{"compound": "Hf2N2Se", "space_group": "Immm, #71", "method": "DFT (r2SCAN)", "r2SCAN gap without the coupling [eV]": 2.38}
{"compound": "CsRb2H3", "space_group": "P-3m1", "method": "r2SCAN+rVV10", "mean electron effective mass [m_e]": 0.52}
{"compound": "SrRbAs", "space_group": "P4/nmm, #129", "method": "r2SCAN+rVV10 shifted to the HSE06 gap", "refractive index at 589 nm (across c)": 2.92, "refractive index at 589 nm (along c)": 2.82}
{"compound": "Ni2CaO4", "space_group": "P2/c, #13", "method": "r2SCAN+U", "effective density of valence states at 300 K [per cm³]": 2.9e+20, "distance to the next valence band of its spin [eV]": 0.00, "distance to the valence top of the other spin [eV]": 0.09}